Simulation summary

strontium nitrate in Pa-3, #205 | AM05 | C33: 38.4 GPa | C44: 15.1 GPa | C66: 15.1 GPa; vs observed: C44 14.6 GPa (single crystal, 293 K, ultrasonic)